With r²SCAN, we obtain for the D022 Al3Nb(112) / 4 atomic planes of hcp Ru(0001) / D022 Al3Nb(112) junction (listed from the bottom up, matched at 3:13:3 surface cells, strained by up to 2.7%, each crystal's close-packed rows turned from the last one's by 19° then 19°, the two leads aligned) (remark: an idealized interface) a net Bader charge on the lower Al3Nb per unit interface area of 8.3 e/nm², a net charge per unit area of the Ru from Bader analysis of -16.6 e/nm² and a Bader-partitioned net charge per unit area of the upper Al3Nb of 8.3 e/nm².